Simulation summary

r2SCAN+rVV10 gives the (0001) facet of Mg1 Sb2 Te4 (R-3m) an ionization energy of 4.99 eV.

r²SCAN predicts that the (110) facet of Cu2 Hg1 S3 Si1 Te1 (Cm) has a surface energy σ of 0.33 J/m^2.

r²SCAN gives Al1 Ni1 Si2 (Cmce) (spin polarisation off) a mass per unit volume of 4.33 g/cc, an E_coh of 4.58 eV per atom and a total DOS at the Fermi energy of 0.303 per eV per atom.

r²SCAN predicts that the (150) facet of Au1 In5 Sr2 (Cmcm) (remark: perhaps lowered by a distortion) has a surface energy σ of 0.55 J/m^2.

r²SCAN predicts that ordered Sc0.25Al0.75N (Cm) has a fully quasi-harmonic mean linear thermal expansivity at T = 300 K computed with r2SCAN of 3.3 10⁻⁶/K and a degree of cancellation of the positive thermal expansivity contribution by negative-γ phonon modes at T = 300 K (r2SCAN meta-GGA) of 7 %.

the RPA on the spins' coupling (on r2SCAN+U's orbitals) gives β-Mn2V2O7 (C2/m) (remark: too small to rank the orders) a RPA energy difference ΔE = E(AFM) − E(FM) of -1 meV per magnetic atom.

revTPSS predicts that Al3 Fe1 Tc2 (Pmmm) has a volume per atom of 13.4 Å^3/atom.

r²SCAN gives Al3 C6 Zr4 (P63/mmc) a bulk elastic modulus of 209 GPa.

r²SCAN gives MgTi5N6 (C2/m) a shear modulus of elasticity of 201 GPa and a Young's modulus (Y) of 485 GPa.

r²SCAN predicts that the (0001) facet of Hf3 La1 N4 (R-3m) has a surface energy σ of 1.64 J/m^2.

r²SCAN predicts that N4 Ta1 Ti4 (I4/m) has a ΔE_f of -1.70 eV per atom.

r²SCAN predicts that Zr2Ta3Ge4 (P21/c) has a mass per unit volume of 10.77 g/cc, an energy relative to competing phases of -54 meV/atom, an E_coh of 6.32 eV per atom and a total DOS at the Fermi energy of 0.33 per eV per atom.

the RPA on formation and cohesion (on r2SCAN's orbitals) predicts that As4 Si1 Te8 (F-43m) has an E_coh (RPA) of 2.55 eV per atom and an ACFDT-RPA formation energy of 0.02 eV per atom.

r2SCAN+U predicts that Ag1 Cu2 F6 (C2/m) has a ΔE_f of -1.68 eV per atom.

HSE gives Li4 O7 P2 (P-1) a computed band gap of 7.69 eV.

r²SCAN gives N5 Sc1 Ti4 (Immm) a shear modulus of elasticity of 194 GPa and a Young's modulus (Y) of 472 GPa.

HSE predicts that O3 Pb2 Rb2 (I213) has a computed band gap of 2.49 eV.

r²SCAN predicts that Al9 Co2 Sr1 (P6/mmm) has a ΔE_f of -0.40 eV per atom.

HSE gives Ba1 O3 Sr2 (Fddd) a computed smallest direct band-gap energy E_g,dir of 4.22 eV.

r²SCAN gives the (11-20) facet of Ge5 Mn12 (R32) a surface energy σ of 1.35 J/m^2.

r²SCAN gives Mo1 O6 V3 (R3) a volume per atom of 10.3 Å^3/atom.

r²SCAN predicts that the (201) facet of Co1 Mn1 Si2 (P21) has a WF of 4.42 eV.

HSE gives O5 Ti2 V1 (C2/c) a net spin moment of 0.00 μB/atom.

r²SCAN predicts that Mg3ZnS4 (P-43m) has a mass per unit volume of 2.53 g/cc, an energy relative to competing phases of 35 meV/atom and an E_coh of 3.77 eV per atom.

diffusion Monte Carlo on cohesion (with LDA's fixed nodes, against r2SCAN+rVV10) gives antifluorite Na2S a ΔE_coh (DMC − DFT) of -0.04 eV per atom.

r²SCAN predicts that Ru1 Ta2 W1 (Fm-3m) has a bulk elastic modulus of 268 GPa.

r²SCAN predicts that the (101) surface of Fe2CuGe2 (Pmma) has a surface energy σ of 1.52 J/m^2.

r²SCAN predicts that Al1 Ba1 H1 Si1 (P3m1) has a net spin moment of 0.00 μB/atom.

r²SCAN predicts that the (100) facet of Ba1 Pd2 Sb2 (P4/nmm) has a WF of 3.83 eV.

r2SCAN+rVV10 predicts that In1 Ni2 Y2 (P4/mbm) has a volume per atom of 19.6 Å^3/atom.

r²SCAN predicts that C14 TiZn2 (P63/mmc) has a ΔE_f of -0.29 eV per atom.

diffusion Monte Carlo on cohesion (with LDA's fixed nodes) gives rock-salt CaTe an E_coh (DMC) of 4.05 eV per atom. When CaTe (Fm-3m) is measured, the cohesive energy is 662 kJ/mol (heats of formation).